At the r²SCAN+rVV10 level, layered hexagonal (held flat) GaN with Zn on 25% of the cation sites and Mo on 8.33% of the cation sites (stress-free, one quasi-random Ga32Zn12Mo4N48 cell) shows an effective coordination number of nitrogen of 3.6 and a mean N bond length of 1.954 angstrom.
At the optB88-vdW//rev-vdW-DF2 level, the reaction H2* → 2 H* on Si-terminated TaSi2(10-12) precovered with 5.2 Cl per nm² (1.53 nm² cell) (remark: the same calculation in rev-vdW-DF2 missed its lab check on clean surfaces' barriers; the clean surface's value is doubtful; it binds differently on the clean surface) shows a ΔETS relative to the clean surface (gas-phase reference for both) of -0.29 eV.
According to HSE06, an O vacancy with 2 N in place of 2 O beside it near the interface of amorphous HfO2 on amorphous In3GaZn2O8 (0.5 Å from interface 1 on the amorphous In3GaZn2O8 side) (remark: one site in one model; one charge is only metastable; the glass itself may hold the carrier; involves a charge at which two N have bonded as N2 or its anion; the defect moves or rebonds away from this site; a nearby site is lower; a lower state of another sort isn't counted; this method missed its lab check) has a trap energy ET − EV for the +5/+4 transition, with respect to the a-In3GaZn2O8 valence band of 3.23 eV.
According to HSE06 on r²SCAN+rVV10 geometries, monoclinic HfO2, space group P21/c, with Ti substituted on 12.5% of the cation sublattice (εxx = εyy = 0% referred to the polar phase's (111) plane, this phase's own lowest-energy orientation, one SQS realization, Hf28Ti4O64) (remark: not checked against measurements; the monoclinic phase is strongly distorted) has a total energy relative to the ferroelectric orthorhombic (Pca2_1) film of -19.3 meV per formula unit.
At the HSE06-D3(BJ)//r²SCAN+rVV10 level, the etch step CHF3(g) → CF2 (near the surface, with no covalent bond to it) + F (on 1 Ti) + H (on 1 O), with the surface's Ti-O parted (CHF3 breaking its C-F bond) on clean anatase TiO2 (001) slab (1.28 nm² surface cell) (remark: not checked against measurements; the surface is metastable, as it has a lower form) shows an adsorption energy of the unreacted molecule (negative = exothermic) of -0.56 eV and a ΔE_rxn (separated reactants → product) of -0.06 eV.
According to HISS, the oxygen vacancy (V_O) close to the interface of gallium-terminated GaAs(001) with HfO2 (0.1 Å into the GaAs from interface 1, the upper cation-terminated (001) face of GaAs against HfO2, total charge 0, reaction: the O vacancy + H2 → 2 H on its cations) (remark: one path at one site in one model; not checked against measurements) has a forward barrier height of 1.65 eV.
According to HISS, Fe on Ga's site with added H near the interface of Si3N4 on the polar faces of GaN (3.2 Å into the GaN from interface 1, the Ga face, (0001), of GaN against Si3N4) (remark: one site in one model; its depth differs with its charge; not checked against measurements) has a passivation reaction energy Er (products minus reactants) using H2 molecules as the reference, with the Fermi level halfway between the GaN band edges of -0.57 eV.
At the LDA level, an AbbA BcA PtSSe/GaS bilayer, PtSSe on top with its Se plane facing GaS, then Pt, then S (bottom-up stacking notation, uppercase anions, strained into a commensurate 1×1 cell) (remark: not checked against measurements) shows a distance from the top atomic plane of the lower layer to the bottom atomic plane of the upper layer of 2.997 angstrom, an electrostatic potential offset between vacuum plateaus (top minus bottom) of -864.2 mV, an interlayer C-mode frequency (rigid-layer approximation) of 16.3 1/cm and a rigid-layer breathing mode frequency of 26.8 1/cm.
At the r²SCAN molecular dynamics level, one impact of a neutral 5 eV H atom on p(2×2)-reconstructed Si(100) (initially bare, buckled dimers) after an uptake of 13.5 F atoms nm⁻² (0° incidence (along the normal), aimed 0.1 Å from the top Si atom, passing an F 0.8 Å above the top at 1.30 Å and another F 0.6 Å above the top at 1.50 Å, slab temperature 0 K) (remark: one trajectory, not a mean) shows an E_kin of the remaining atoms at the final time step (85 fs) of 0.31 eV, a final ΔE_pot (t = 85 fs) of 0.19 eV and an energy dissipated by the damping representing the surrounding solid by the end of the 85 fs run of 0.00 eV.
At the LC-ωPBE-D3(BJ)/SMD//B3LYP-D4 level, the reaction of aqueous HF with Si(SiH3)3-H (a cluster model of silicon) that breaks the Si-H bond (plus 4 explicit H2O, etchant conc. 1 M, proceeding directly with no adduct on a path other than the lowest found) (remark: this method missed its lab check) shows a Gibbs free energy barrier at 25 °C (largest rise from the reactants or any preceding minimum) of 102.5 kJ mol⁻¹.
According to DD-PBE0 on HSE06 geometries, Hf on Si's site next to Hf on Si's site in alpha-quartz SiO2 [P3221] (charge +1, spin 1/2, about C1 symmetry, nucleus: Si with 4 O at 1.61 Å, 4.22 Å from the atom with the most spin) (remark: the isotropic part lacks core polarization) has an isotropic ²⁹Si hyperfine parameter A_iso of -0.61 MHz and an axial component b of the ²⁹Si hyperfine tensor (A∥ = a + 2b) of -0.24 MHz.
At the HSE06 level, Mn_{Ti} in tetragonal TiSrO3 [I4/mcm, No. 140] (charge -1, spin 2, about C1 symmetry, nucleus: Ti with 6 O at 1.83 to 2.04 Å, 3.91 Å from the atom with the most spin) (remark: hardly checked against measurements for such a metal; some of the distortion may be the host's own) shows an isotropic hyperfine parameter a for ⁴⁷Ti of -0.90 MHz and a dipolar hyperfine constant T for ⁴⁷Ti (A∥ = a_iso + 2T) of -0.23 MHz.
According to RPBE on rescaled rev-vdW-DF2 geometries, substitutional Ti at a site 5.2 Å below the Mo(111) surface (remark: the same calculation in rev-vdW-DF2 missed its lab check on pure metals) has a substitution energy E_sub (Ti on the Mo site, elemental solid reference states) of -0.53 eV.
According to binary-encounter-Bethe (BEB) theory on Hartree-Fock orbitals with an ωB97M-V threshold, gaseous Mo(NCMe)2 (name: bis(acetonitrile)molybdenum) (remark: not checked against measurements) has a maximum total electron ionization cross section σ_max of 17.4 Å² and an electron ionization (EI) cross-section peak energy of 76 eV.
At the rev-vdW-DF2 level, the Si3H8* + F* → SiH3SiH2SiH2* + HF* step on Si-terminated TiSi2(111) in the C54 structure at 13.2 nm⁻² F precoverage (surface cell area 1.36 nm²) (remark: this method missed its lab check on clean surfaces' barriers; the layer has a lower arrangement that the search missed; the barrier may be too high, as the path starts above the reactants' lowest state; the surface itself rearranges; the layer rearranges into a lower form than its reference; the search may have missed a lower arrangement of the layer; may include a further rebuilding of the surface; the layer is metastable; it binds differently on the clean surface) shows a ΔETS relative to the clean surface (gas-phase reference for both) of 0.61 eV.
At the ωB97M-V/SMD//B3LYP-D4 with 12 explicit outer waters and a learned potential's vibrations level, the aqueous conversion of [Zr(C6H4NO2)(OH)(H2O)5]²⁺ (square antiprismatic, singlet, ligand bound by 1 carboxyl O and 1 ring N) to [Zr(C6H4NO2)(OH)(H2O)4]²⁺ (capped trigonal prismatic, singlet, ligand bound by 1 carboxyl O and 1 ring N) (balanced by liquid water; ligand, in any protonation state: picolinate) (remark: not checked against measurements; unsure by about 10 kJ/mol) shows a ΔG° at 25 °C of 12.0 kJ mol⁻¹.
At the ωB97X-D3(BJ) level, the gas-phase oxidative addition Ir(MeCp) + SiHCl3 → IrH(SiCl3)(MeCp) (remark: an atom bridges the metal and another atom in the product) shows a silicon–hydrogen distance across the broken bond in the product of 2.46 angstrom, a BO_Mayer(Si–H) of the broken bond in the product of 0.10, a length of the newly formed Ir–Si bond in the product of 2.22 angstrom, an Ir–Si Mayer bond order in the product (new bond) of 1.09, a length of the newly formed Ir–H bond in the product of 1.59 angstrom and an Ir–H Mayer bond order in the product (new bond) of 0.84.
At the HSE06 level, the Ga_Si defect near the interface of SiO2 with the polar faces of Al0.25Ga0.75N (1.2 Å deep in a-SiO2 on N-face Al0.25Ga0.75N (000-1), interface 2, 1 N + 3 O neighbours) (remark: one site in one model; includes a wider rearrangement of the stack; involves a charge at which the stack's own anions bond to each other; this method missed its lab check) shows a thermodynamic charge transition level ε(+1/-1) referenced to the Al0.25Ga0.75N valence band maximum of 1.47 eV, a depth of the (+1/-1) level below the Al0.25Ga0.75N conduction band minimum of 2.25 eV, a trap energy ET − EV for the +1/-1 transition, with respect to the a-SiO2 valence band of 2.33 eV and a trap depth below the conduction band of amorphous SiO2, +1/-1 transition of 5.14 eV.
According to r2SCAN, O-site-doped InGaZnO4 (R3m, S/(S + O) = 1.56 at.%, N_S = 7.7×10²⁰ cm⁻³) (separate Ga and Zn layers, neutral dopants (periodic supercell), site neighbored by 1 Ga and 3 Zn, pristine r2SCAN lattice, site symmetry 3m, spin-orbit coupling excluded) (remark: not checked against measurements; another form is close in energy, and other methods may prefer it) has a doping-induced shift of the lowest sublevel of the split valence band edge of -0.170 eV, a spectral weight of the lowest VBM-derived level of 43 %, a doping-induced shift of the second-lowest sublevel of the split valence band edge of 0.205 eV and a spectral weight w of the second-lowest-lying state split from the VB edge of 50 %.
According to HISS, Hf_{Ga} in GaP (net magnetization 1 μB (q = 0), 2 μB (q = -1)) (remark: such values missed their lab check) has a relaxation energy in charge state 0, from the equilibrium geometry of charge state -1 of 0.07 eV, a SHR in charge state 0, from the geometry of charge state -1 of 2.8, an effective mode energy in charge state 0, one-dimensional 0/-1 configuration coordinate of 21 meV, a relaxation energy in charge state -1, from the equilibrium geometry of charge state 0 of 0.07 eV, a SHR in charge state -1, from the geometry of charge state 0 of 2.8 and an effective mode energy in charge state -1, one-dimensional 0/-1 configuration coordinate of 21 meV.
According to ωB97M-V/SMD//B3LYP-D4, the second intermediate in the aqueous cleavage of the Ti-N bond of Ti(OOH)(OH)2-NHTi(OH)3 (a cluster model of titanium nitride in peroxide) by HO2⁻ (keeping its O-O bond) (3 further explicit waters, etchant at 1 mol/L, a path on which the metal first binds the new group; at this point: with the bond whole and a new group other than water on the metal) has a Wiberg bond index of the Ti–N bond to the leaving group of 0.49.
At the r²SCAN+rVV10 level, a polar orthorhombic Hf0.5Zr0.5O2(111) thin film (space group Pca2_1) with iridium (111) top and bottom electrodes shorted together (6 cation planes thick, ordered alloy, fcc Ir strained to fit the film, abrupt single-domain model, polarization counted from cubic fluorite, with 1/2 O removed and 1/2 F added for each outermost cation at its top interface, polarized toward the top interface) (remark: not checked against measurements) shows a ratio of the out-of-plane polarization in the middle of the film to that of the bulk of 100 %.
At the r²SCAN+rVV10 on r²SCAN geometries level, the recoil ejection of F from the surface of α-Al2O3(0001) fluorinated with 5.1 nm⁻² terminal F and 5.1 nm⁻² bridging F (F sitting 2.33 Å below the top atom, 3-fold coordinated to substrate Al, kicked straight out along the normal, lateral cell area 1.37 nm², 0 K) (remark: not checked against measurements) shows a rigid dissociation energy for loss of neutral F (no atoms relaxed) of 8.00 eV.
At the rev-vdW-DF2 level, atomic Al adsorbed on Rh(100) shows a q_ads (Bader) of 1.32 e, a work function change upon adsorption at one adsorbate per 1.16 nm² of -0.28 eV and an upper end of the adsorbate's harmonic vibrational spectrum of 276 1/cm.
According to r²SCAN+rVV10, the band of the antisymmetric Mo-F stretch of F bonded to Co and Mo (one mode per cell) at the reacting site after the step MoF6 → MoF5* + F* on clean Co(0001) surface (cell area 0.8 nm²) (remark: the product may have lower forms) has an average length of the stretching bonds of 1.940 angstrom and a Cartesian interatomic force constant along the bond of 14.6 eV/Å².
According to PBEsol on HSE06 geometries, the B_{Al}–Ca_{Al} center in AlN (charge +1, spin 1, about C1 symmetry, nucleus: Al with 4 N at 1.84 to 1.92 Å, 1.88 Å from the atom with the most spin) (remark: the isotropic part lacks core polarization) has an a_iso(²⁷Al) of -20.0 MHz and a ²⁷Al dipolar hyperfine coupling b (A∥ = a_iso + 2b) of 0.64 MHz.
According to PBEsol on r²SCAN geometries, the recoil ejection of GeCl from the surface of Si0.5Ge0.5(100)-(2×1), with one H on each dimer atom, then modified (H replaced by Cl: 6.5 per nm²) (kick along the outward normal to the group GeCl as a whole, which has 2 Ge-Ge and 1 Ge-Si bonds to the surface and whose Ge lies 2.05 Å below the highest atom, 1.22 nm² cell at 0 K) (remark: not checked against measurements) has an E_removal (neutral GeCl to infinite separation, unrelaxed) of 5.00 eV.
According to ωB97X-D3(BJ), gaseous Sc(SMe)3⁻ (doublet, anion of: tris(methanethiolato)scandium) has a ZPE of 3.154 eV.
At the PBEsol level, the band of the antisymmetric Hf-O stretch of OH bonded to two Hf (mixed with the symmetric Hf-O stretch of OH bonded to two Hf; bend of OH bonded to two Hf; 4 modes per cell) on HfO2(001) (monoclinic, hydroxylated, 7.6 bridging OH/nm²) (cell area 1.1 nm²) (remark: such values missed their lab check in r2SCAN+rVV10; less sure, as it couples to atoms that were held) shows an intensity-weighted ⟨ν̃_harm⟩ of 505 1/cm.
At the HSE06-D3(BJ)//r²SCAN+rVV10 level, the reaction Hf(NH2)3* + F* + NH3(g) → Hf(NH2)4* + HF(g) at a top Hf atom (originally bonded to 6 F) on (100) HfF4 surface (1.52 nm² surface cell) (remark: not checked against measurements) shows an energy change on ligand uptake of 1.12 eV.
According to r2SCAN, GaN [F-43m] (in tension along [110], other stresses relaxed) has an elastic strain energy per atom under a tensile strain of 30% of 480.8 meV per atom and an elastic strain energy per atom under a tensile strain of 32.5% of 527.6 meV per atom.
According to r2SCAN, the B_{Si}–C_{Si} center in 4H-SiC [P63mc, No. 186] (4H polytype, charge 0, C1 symmetry, local vibrational mode: the 2nd highest of 5 found about its light atoms, mostly of atoms other than the defect's C and B, in a phonon gap) (remark: its lab check passed, but had no case like this; further local modes may be missing) has a change in harmonic wavenumber when the defect's boron-11 atom is replaced by boron-10 of 1.1 1/cm.